| compound | case | functional | remark | result |
|---|---|---|---|---|
| isolated neutral Li–Be diatomic system | lowest unrestricted SCF solution located | scalar-relativistic r2SCAN | - | twice the total spin projection (2S_z) at 0.25 Å 3; twice the total spin projection (2S_z) at 0.3 Å 3; twice the total spin projection (2S_z) at 0.35 Å 3; twice the total spin projection (2S_z) at 0.4 Å 3; twice the total spin projection (2S_z) at 0.45 Å 3; twice the total spin projection (2S_z) at 0.5 Å 3 |
| isolated neutral Al–Ca diatomic system | lowest unrestricted SCF solution located | scalar-relativistic ωB97M-V | unlike r2SCAN's | twice the total spin projection (2S_z) at 1.1 Å 1; twice the total spin projection (2S_z) at 2.6 Å 1 |
| an isolated pair of neutral Zn and Hg atoms | lowest electronic state found, spin-unrestricted | scalar-relativistic r2SCAN | - | twice the total spin projection (2S_z) at 0.8 Å 2; twice the total spin projection (2S_z) at 0.9 Å 2; twice the total spin projection (2S_z) at 1 Å 2; twice the total spin projection (2S_z) at 1.1 Å 2; twice the total spin projection (2S_z) at 1.2 Å 2; twice the total spin projection (2S_z) at 1.3 Å 2 |
| an isolated pair of neutral S and Sn atoms | lowest electronic state found, spin-unrestricted | scalar-relativistic r2SCAN | - | twice the total spin projection (2S_z) at 0.25 Å 0.00; twice the total spin projection (2S_z) at 0.3 Å 0.00; twice the total spin projection (2S_z) at 0.35 Å 0.00; twice the total spin projection (2S_z) at 0.4 Å 2; twice the total spin projection (2S_z) at 0.45 Å 2; twice the total spin projection (2S_z) at 0.5 Å 2 |
| an isolated pair of neutral Ni and As atoms | lowest electronic state found, spin-unrestricted | scalar-relativistic r2SCAN | - | twice the total spin projection (2S_z) at 0.6 Å 1; twice the total spin projection (2S_z) at 0.7 Å 1; twice the total spin projection (2S_z) at 0.8 Å 1; twice the total spin projection (2S_z) at 0.9 Å 1; twice the total spin projection (2S_z) at 1 Å 3; twice the total spin projection (2S_z) at 1.1 Å 3 |
| isolated neutral Cs–Pt diatomic system | lowest unrestricted SCF solution located | scalar-relativistic r2SCAN | - | twice the total spin projection (2S_z) at 1 Å 1; twice the total spin projection (2S_z) at 1.1 Å 1; twice the total spin projection (2S_z) at 1.2 Å 1; twice the total spin projection (2S_z) at 1.3 Å 1; twice the total spin projection (2S_z) at 1.4 Å 1; twice the total spin projection (2S_z) at 1.5 Å 1 |
| isolated neutral Se–In diatomic system | lowest unrestricted SCF solution located | scalar-relativistic CCSD(T) | unlike r2SCAN's | twice the total spin projection (2S_z) at 0.6 Å 1 |
| isolated neutral Mg–Fe diatomic system | lowest unrestricted SCF solution located | scalar-relativistic LDA | unlike r2SCAN's | twice the total spin projection (2S_z) at 1 Å 0.00; twice the total spin projection (2S_z) at 1.1 Å 0.00; twice the total spin projection (2S_z) at 1.5 Å 2; twice the total spin projection (2S_z) at 1.6 Å 2 |
| isolated neutral P–Ta diatomic system | lowest unrestricted SCF solution located | scalar-relativistic CCSD(T) | unlike r2SCAN's | twice the total spin projection (2S_z) at 1.4 Å 2 |
| isolated neutral Y–Ta diatomic system | lowest unrestricted SCF solution located | scalar-relativistic r2SCAN | - | twice the total spin projection (2S_z) at 0.35 Å 4; twice the total spin projection (2S_z) at 0.4 Å 0.00; twice the total spin projection (2S_z) at 0.45 Å 0.00; twice the total spin projection (2S_z) at 0.5 Å 0.00; twice the total spin projection (2S_z) at 0.6 Å 0.00; twice the total spin projection (2S_z) at 0.7 Å 0.00 |
| isolated neutral Ca–Kr diatomic system | lowest unrestricted SCF solution located | scalar-relativistic r2SCAN | - | twice the total spin projection (2S_z) at 2 Å 0.00; twice the total spin projection (2S_z) at 2.2 Å 0.00; twice the total spin projection (2S_z) at 2.4 Å 0.00; twice the total spin projection (2S_z) at 2.6 Å 0.00; twice the total spin projection (2S_z) at 2.8 Å 0.00; twice the total spin projection (2S_z) at 3 Å 0.00 |
| isolated neutral Cu–Bi diatomic system | lowest unrestricted SCF solution located | scalar-relativistic Hartree-Fock | unlike r2SCAN's | twice the total spin projection (2S_z) at 0.35 Å 4 |
| isolated neutral As–Ag diatomic system | lowest unrestricted SCF solution located | scalar-relativistic PBE0 | the basis may hold a barely bound electron too tightly; unlike r2SCAN's | twice the total spin projection (2S_z) at 0.35 Å 2 |
| an isolated pair of neutral Tc and Ir atoms | lowest electronic state found, spin-unrestricted | scalar-relativistic ωB97M-V | unlike r2SCAN's | twice the total spin projection (2S_z) at 0.35 Å 2; twice the total spin projection (2S_z) at 1.8 Å 0.00 |
| an isolated pair of neutral Ba and W atoms | lowest electronic state found, spin-unrestricted | scalar-relativistic r2SCAN | - | twice the total spin projection (2S_z) at 1 Å 0.00; twice the total spin projection (2S_z) at 1.1 Å 0.00; twice the total spin projection (2S_z) at 1.2 Å 2; twice the total spin projection (2S_z) at 1.3 Å 2; twice the total spin projection (2S_z) at 1.4 Å 2; twice the total spin projection (2S_z) at 2.2 Å 4 |
| an isolated pair of neutral Ar and Ta atoms | lowest electronic state found, spin-unrestricted | scalar-relativistic r2SCAN | - | twice the total spin projection (2S_z) at 0.3 Å 3; twice the total spin projection (2S_z) at 0.35 Å 3; twice the total spin projection (2S_z) at 0.4 Å 1; twice the total spin projection (2S_z) at 0.45 Å 1; twice the total spin projection (2S_z) at 0.5 Å 1; twice the total spin projection (2S_z) at 0.6 Å 3 |
| isolated neutral Ca–Ru diatomic system | lowest unrestricted SCF solution located | scalar-relativistic r2SCAN | - | twice the total spin projection (2S_z) at 0.25 Å 2; twice the total spin projection (2S_z) at 0.3 Å 2; twice the total spin projection (2S_z) at 0.35 Å 4; twice the total spin projection (2S_z) at 0.4 Å 2; twice the total spin projection (2S_z) at 0.45 Å 0.00; twice the total spin projection (2S_z) at 0.5 Å 0.00 |
| isolated neutral Se–Mo diatomic system | lowest unrestricted SCF solution located | scalar-relativistic Hartree-Fock | unlike r2SCAN's | twice the total spin projection (2S_z) at 1.2 Å 4; twice the total spin projection (2S_z) at 1.3 Å 4; twice the total spin projection (2S_z) at 1.4 Å 4; twice the total spin projection (2S_z) at 1.5 Å 4; twice the total spin projection (2S_z) at 1.6 Å 4 |
| an isolated pair of neutral Sn and Tl atoms | lowest electronic state found, spin-unrestricted | scalar-relativistic r2SCAN | spin-contaminated, so the true ground state's may differ | twice the total spin projection (2S_z) at 0.6 Å 1 |
| isolated neutral H–Sr diatomic system | lowest unrestricted SCF solution located | scalar-relativistic r2SCAN | - | twice the total spin projection (2S_z) at 0.8 Å 1; twice the total spin projection (2S_z) at 0.9 Å 1; twice the total spin projection (2S_z) at 1 Å 1; twice the total spin projection (2S_z) at 1.1 Å 1; twice the total spin projection (2S_z) at 1.2 Å 1; twice the total spin projection (2S_z) at 1.3 Å 1 |
| isolated neutral C–Ge diatomic system | lowest unrestricted SCF solution located | scalar-relativistic CCSD(T) | unlike r2SCAN's | twice the total spin projection (2S_z) at 1.5 Å 0.00 |
| isolated neutral H–Ta diatomic system | lowest unrestricted SCF solution located | scalar-relativistic r2SCAN | - | twice the total spin projection (2S_z) at 1.3 Å 4; twice the total spin projection (2S_z) at 1.4 Å 4 |
| isolated neutral Hf–Pt diatomic system | lowest unrestricted SCF solution located | scalar-relativistic CCSD(T) | unlike r2SCAN's | twice the total spin projection (2S_z) at 1.4 Å 0.00 |
| isolated neutral Li–Y diatomic system | lowest unrestricted SCF solution located | scalar-relativistic r2SCAN | - | twice the total spin projection (2S_z) at 0.1 Å 4; twice the total spin projection (2S_z) at 0.125 Å 4; twice the total spin projection (2S_z) at 0.15 Å 4; twice the total spin projection (2S_z) at 0.2 Å 4; twice the total spin projection (2S_z) at 0.25 Å 4; twice the total spin projection (2S_z) at 0.3 Å 4 |
| an isolated pair of neutral Li and Tc atoms | lowest electronic state found, spin-unrestricted | scalar-relativistic LDA | unlike r2SCAN's | twice the total spin projection (2S_z) at 0.1 Å 0.00; twice the total spin projection (2S_z) at 0.125 Å 0.00; twice the total spin projection (2S_z) at 0.15 Å 0.00; twice the total spin projection (2S_z) at 1.4 Å 2 |
| isolated neutral Si–Bi diatomic system | lowest unrestricted SCF solution located | scalar-relativistic r2SCAN | - | twice the total spin projection (2S_z) at 0.6 Å 1; twice the total spin projection (2S_z) at 0.7 Å 1; twice the total spin projection (2S_z) at 0.8 Å 1; twice the total spin projection (2S_z) at 0.9 Å 1; twice the total spin projection (2S_z) at 1 Å 1; twice the total spin projection (2S_z) at 1.1 Å 1 |
| isolated neutral Cu–Zr diatomic system | lowest unrestricted SCF solution located | scalar-relativistic ωB97M-V | unlike r2SCAN's | twice the total spin projection (2S_z) at 0.6 Å 3 |
| isolated neutral He–La diatomic system | lowest unrestricted SCF solution located | scalar-relativistic MP2 | unlike r2SCAN's | twice the total spin projection (2S_z) at 0.1 Å 3; twice the total spin projection (2S_z) at 0.15 Å 1; twice the total spin projection (2S_z) at 0.2 Å 1; twice the total spin projection (2S_z) at 0.3 Å 1; twice the total spin projection (2S_z) at 0.5 Å 1; twice the total spin projection (2S_z) at 1.5 Å 1 |
| isolated neutral Cs–Re diatomic system | lowest unrestricted SCF solution located | scalar-relativistic r2SCAN | spin-contaminated, so the true ground state's may differ | twice the total spin projection (2S_z) at 0.7 Å 2; twice the total spin projection (2S_z) at 1.8 Å 0.00; twice the total spin projection (2S_z) at 2 Å 0.00 |
| isolated neutral Sr–In diatomic system | lowest unrestricted SCF solution located | scalar-relativistic LDA | unlike r2SCAN's | twice the total spin projection (2S_z) at 0.4 Å 1; twice the total spin projection (2S_z) at 2.8 Å 1 |
| isolated neutral B–Cs diatomic system | lowest unrestricted SCF solution located | scalar-relativistic PBE0 | the basis may hold a barely bound electron too tightly; unlike r2SCAN's | twice the total spin projection (2S_z) at 0.15 Å 2 |
| an isolated pair of neutral Be and P atoms | lowest electronic state found, spin-unrestricted | scalar-relativistic r2SCAN | - | twice the total spin projection (2S_z) at 0.3 Å 1; twice the total spin projection (2S_z) at 0.35 Å 1; twice the total spin projection (2S_z) at 0.4 Å 1; twice the total spin projection (2S_z) at 0.45 Å 1; twice the total spin projection (2S_z) at 0.5 Å 1; twice the total spin projection (2S_z) at 0.6 Å 1 |